Within r²SCAN, KAsF₆ in R3̄m, #166 is found to have a distance to the next valence band of 0.33 eV.
Within r²SCAN, Ni₄PtZn in Cmmm, #65 is found to have a log moment slope with log volume of 1.33 and a hydrostatic bulk modulus of 202 GPa.
Within r²SCAN, Ca₂PtGa₁₀ in I4/mmm, #139 is found to have a states at the Fermi level of 0.26 per eV per atom.
Within r2SCAN+U+rVV10, Ag3VCl7 in Cm is found to have a site moments (V) of 1.16 μB.
Within r2SCAN+rVV10, Sr₂YSe₃ in P3̄m1, #164 is found to have a field gradient Vzz (Sr) of -0.96 ×10²¹ V/m², a field gradient's asymmetry (Sr) of 0.00, a quadrupole coupling size (Sr) of 7.08 MHz, a highest NQR line (Sr) of 1.18 MHz, a field gradient Vzz (Y) of 0.48 ×10²¹ V/m² and a field gradient's asymmetry (Y) of 0.00.
Within r²SCAN, Co5Ge7 in I4mm is found to have a resistivity times mean free path along worst axis of 47.4 ×10⁻¹⁶ Ω m².
Fe₂Co₃ in R3̄m, #166 was studied in r²SCAN, where its shear modulus equals 117 GPa, its Young's modulus equals 294 GPa, its Poisson ratio equals 0.25, its density equals 8.47 g/cm³, its hydrostatic bulk modulus equals 199 GPa and its universal anisotropy index equals 0.54.
Within r2SCAN+U, NiFeO(PO₄) in Pnma, #62 is found to have a distance to the next valence band of its spin of 0.00 eV.
SrRuPdGe₂ in I4̄m2, #119 was studied in r²SCAN, where its unscreened plasma energy of free electrons equals 3.86 eV, its least unscreened plasma energy over polarisations equals 3.49 eV, its lowest plasmon equals 14.11 eV, its sunlight absorbed by an opaque piece equals 49 %, its daylight through a 10 nm film equals 31 % and its width of hyperbolic range equals 0.00 eV.
Within r2SCAN+U, Li3Ni2PtO6 in C2/m is found to have a site moments (Ni) of 1.57 μB and a site moments (Pt) of -0.18 μB.
Sc₄MgPt₅ in P4/mmm, #123 was studied in r²SCAN, where its shear modulus equals 43.6 GPa, its Young's modulus equals 119 GPa, its Poisson ratio equals 0.36, its density equals 11.3 g/cm³, its hydrostatic bulk modulus equals 145 GPa and its universal anisotropy index equals 0.77.
Within r²SCAN, Pt₆Ga₈Al in R3̄, #148 is found to have a states at Fermi level with spin-orbit coupling of 0.21 per eV per atom.
Within r²SCAN, BaAgAl in P2₁/c, #14 is found to have a reflectance (450 nm) of 44 %, a reflectance (550 nm) of 55 %, a reflectance (633 nm) of 55 % and a reflectance (650 nm) of 55 %.
Within r²SCAN, Tutton salt Tl₂Zn(SO₄)₂·6H₂O is found to have a field gradient Vzz (S) of -0.72 ×10²¹ V/m², a field gradient's asymmetry (S) of 0.69, a quadrupole coupling size (S) of 1.21 MHz and a highest NQR line (S) of 0.651 MHz.
Within r2SCAN+rVV10, Y₆GeAs₂Te₃ in C2/m, #12 is found to have a band centre from the Fermi level (filled shells, Te 5p) of -4.09 eV.
Pd₈In₂As in P4/mmm, #123 was studied in r²SCAN, where its interband ε2 (3 eV) equals 11 and its interband ε2 (5 eV) equals 5.3.
Within r²SCAN, FeCo₃Pt₄ in Pmma, #51 is found to have a resistivity times mean free path along worst axis of 13.8 ×10⁻¹⁶ Ω m² and a spin polarisation of current of 59 %.
SrCuAl in P4/nmm, #129 was studied in r²SCAN, where its states at the Fermi level per eV per atom of its element (Sr 4d) equals 0.73, its states at the Fermi level per eV per atom of its element (Cu 3d) equals 0.10 and its states at the Fermi level per eV per atom of its element (Al 3p) equals 0.56.
Within r²SCAN, La2InGa2 in Cmmm is found to have an electrons per atom (filled shells, In 5p) of 2.0, a band centre from the Fermi level (filled shells, In 5p) of -1.58 eV, an electrons per atom (filled shells, Ga 4s) of 1.0, a band centre from the Fermi level (filled shells, Ga 4s) of -6.45 eV, an electrons per atom (filled shells, Ga 4p) of 2.2 and a band centre from the Fermi level (filled shells, Ga 4p) of -2.20 eV.
Within HSE06, Cs₄K₃NaBr₈ in R3̄m, #166 is found to have a calculated band gap with spin-orbit coupling of 5.24 eV.
C₃₀H₂₂N₄O₈ in P1̄, #2 was studied in r2SCAN+rVV10 shifted to the HSE06 gap, where its refractive index at 589 nm (at 32° from a) equals 1.60, its refractive index at 589 nm (at 43° from b) equals 1.89 and its refractive index at 589 nm (at 32° from c) equals 2.06.
YSc₂B₆ in P6/mmm, #191 was studied in r²SCAN, where its interband ε2 (0.5 eV) equals 3.2, its interband ε2 (0.75 eV) equals 1.0, its interband ε2 (1 eV) equals 0.81, its interband ε2 (1.25 eV) equals 1.4, its interband ε2 (1.5 eV) equals 3.3 and its interband ε2 (2 eV) equals 8.2.
Within r2SCAN+rVV10, ScIn₂Se₄ in R3̄m, #166 is found to have a unscreened plasma energy of free electrons of 2.36 eV, a lowest plasmon of 15.48 eV, a sunlight absorbed by an opaque piece of 75 %, a daylight through a 10 nm film of 84 %, a width of hyperbolic range of 0.00 eV and a mean interband ε2 from 800 to 2500 nm of 2.4.
Within r²SCAN, Ba₅Si₈O₂₁ in C2/c, #15 is found to have an electron mass (at 13° from c) of 0.44 m_e, an electron mass (at 13° from the normal to the bc plane) of 0.49 m_e and an electron mass (along b) of 0.51 m_e.